Li3TlI4 (lithium thallium iodide) in I-42m, tetragonal by HSEsol -> average volume per atom 32.7 Å3/atom
intermetallic Re3Ru2Be in P-62m, hexagonal by r2SCAN -> compression modulus 328 GPa
Li3LuO3 (lithium lutetium oxide) in P-31m, trigonal by HSE06 -> net magnetic moment μ 0.00 μ_B/atom
HScSe in P-6m2, hexagonal by r2SCAN+rVV10 -> calculated energy gap 1.05 eV
stannite-type Cu2FeGeS4 by PBE -> theoretical density 4.25 g cm⁻³, E_compound − E_competing phases 41 meV per atom, cohesive energy per atom 3.83 eV/atom; vs expt.: density = 4.26 g/cm³ (tetragonal, X-ray density)
Br2CO2 in C2/m, monoclinic by r2SCAN+rVV10 -> average volume per atom 24.6 Å3/atom
NaFeO3 (sodium iron oxide) in Fddd, orthorhombic by r2SCAN+U -> average volume per atom 11.1 Å3/atom
Ga2Se2S in Imm2 by r2SCAN+D4 -> calculated energy gap 1.85 eV
intermetallic GdPd6Tl in Fm-3m, cubic by r2SCAN -> net magnetic moment μ 0.89 μ_B/atom
MgSiN2 in R-3m by r2SCANh -> average volume per atom 8.3 Å3/atom
ZrRhGe (zirconium rhodium germanide) in Pnma, orthorhombic by r2SCAN -> average volume per atom 16.7 Å3/atom
Ta3VC4 (tantalum vanadium carbide) in Pm-3m, cubic by r2SCAN -> net magnetic moment μ 0.00 μ_B/atom